{"formula": "HfN2V", "sg": "Imm2, orthorhombic", "xc": "PET-OMat-S (machine-learned potential)", "formation energy [eV per atom]": -1.28}
{"formula": "MoReS3Se", "sg": "P3m1", "xc": "r²SCAN", "remark": "doubtful: it includes the strain energy of another functional's geometry", "formation energy [eV per atom]": -0.60}
{"formula": "AuInSn2", "sg": "P4mm, tetragonal", "xc": "revTPSS", "remark": "doubtful: it includes the strain energy of another functional's geometry", "formation energy [eV per atom]": -0.11}
{"formula": "AlCu2InO4", "sg": "P2/m, monoclinic", "xc": "MACE-MPA-0+D3(BJ) (machine-learned potential)", "formation energy [eV per atom]": -1.69}
{"formula": "Ni6AuCu2Sn3", "sg": "Immm", "xc": "MACE-MPA-0 (machine-learned potential)", "formation energy [eV per atom]": -0.13}
{"formula": "InN4Sc3", "sg": "P2_1/m, monoclinic", "xc": "rev-vdW-DF2", "remark": "doubtful: it includes the strain energy of another functional's geometry", "formation energy [eV per atom]": -1.54}
{"formula": "Cd5SSe5Zn", "sg": "Pm, monoclinic", "xc": "PW91", "remark": "doubtful: it includes the strain energy of another functional's geometry", "formation energy [eV per atom]": -0.64}
{"formula": "BiCd2NTe6", "sg": "P31m, trigonal", "xc": "MACE-MPA-0 (machine-learned potential)", "formation energy [eV per atom]": 0.13}